Calculated properties

Formula	Space group	Functional	Result
Ba-Pd-Sn compound BaPd4Sn2	I4/mcm, tetragonal	r2SCAN	nearest neighbours (Pd–Pd) 2.74 Å; nearest neighbours (Pd–Sn) 2.78 Å; nearest neighbours (Ba–Pd) 3.28 Å
Sr-Pd-Sn compound Sr2Pd2Sn3	C2/m, monoclinic	r2SCAN	interband ε2 (0.5 eV) 58; interband ε2 (0.75 eV) 41; interband ε2 (1 eV) 24; interband ε2 (1.25 eV) 24; interband ε2 (1.5 eV) 20; interband ε2 (2 eV) 16